DFT results

Crystal  Space group  System  Functional  Remark  Result
ordered Ga₂.₅Al₀.₅N₂P  P3, no. 143  neutral V(N) (next to 1 Al and 3 Ga), 36-atom cell  DSH  -  computed ε(lowest unoccupied) − ε(highest occupied) 0.000 eV
AlB₅P₅As  Pm, no. 6  -  revTPSS  -  computed ε(lowest unoccupied) − ε(highest occupied) 0.000 eV
antifluorite Mg₂C  -  Ge(Mg), 1 in 32  HSE  -  computed ε(lowest unoccupied) − ε(highest occupied) 0.000 eV
SnMnSr  P4/nmm, no. 129  -  r²SCAN  -  computed ε(lowest unoccupied) − ε(highest occupied) 0.107 eV
Ta₂ZnO₆  P4₂/mnm, no. 136  Re(Ta), 1 in 8  DD-RSH-CAM  -  computed ε(lowest unoccupied) − ε(highest occupied) 2.457 eV; net magnetic moment of the simulation cell (spin only) 2 μ_B; highest spin moment of any atom 1.182 μ_B
Ti₃SnO₇  P2₁/m, no. 11  Bi(Sn), 1 in 4  DD-r2SCANH  -  computed ε(lowest unoccupied) − ε(highest occupied) 0.000 eV
NbKO₃  Amm2, no. 38  Ir(Nb), 1 in 6  HSE  -  computed ε(lowest unoccupied) − ε(highest occupied) 1.381 eV; net magnetic moment of the simulation cell (spin only) 2 μ_B; highest spin moment of any atom 0.900 μ_B
CaSiN2  I-42d  Bi substituting for Si, 1 in 16  DD-r2SCANH  -  computed ε(lowest unoccupied) − ε(highest occupied) 2.029 eV; net magnetic moment of the simulation cell (spin only) 1 μ_B; highest spin moment of any atom 0.179 μ_B
CrAs₂  Pnn2, no. 34  -  GGA-PBEsol  -  computed ε(lowest unoccupied) − ε(highest occupied) 0.019 eV
In₂B₂PAs₃  Cm, no. 8  neutral V(As) (next to 2 B), 32-atom cell  r2SCAN+rVV10  -  computed ε(lowest unoccupied) − ε(highest occupied) 0.000 eV
ordered Sc₀.₂₅In₀.₅Ga₀.₂₅N  R3m, no. 160  P(N) (next to 3 Ga and 3 In), 25% P  GGA-PBEsol  -  computed ε(lowest unoccupied) − ε(highest occupied) 0.000 eV
stannite-type SnHgCu₂Se₄  -  Ta(Cu), 1 in 8  HSE  -  computed ε(lowest unoccupied) − ε(highest occupied) 0.000 eV
AlTi₄N₃ MAX phase  -  Br(N) (site 2 of 2), 4.17% Br  HSE  doubtful: a hybrid seldom loses a moment, so this one has probably kept a false state from its start  computed ε(lowest unoccupied) − ε(highest occupied) 0.098 eV; net magnetic moment of the simulation cell (spin only) 0.000 μ_B; highest spin moment of any atom 0.003 μ_B
In₅Rb₆GeAs₆  C2/m, no. 12  close pair  GGA-PBEsol  -  computed ε(lowest unoccupied) − ε(highest occupied) 0.122 eV
θ-Al₂O₃  -  Er(Al) (4-fold site), 1 in 24  MS1  -  computed ε(lowest unoccupied) − ε(highest occupied) 2.948 eV
RuLaBa₂O₆  P1̄, no. 2  neutral La(Ba), 30-atom cell  r2SCAN0  not the ground state  computed ε(lowest unoccupied) − ε(highest occupied) 0.000 eV; net magnetic moment of the simulation cell (spin only) 8 μ_B; highest spin moment of any atom 2.197 μ_B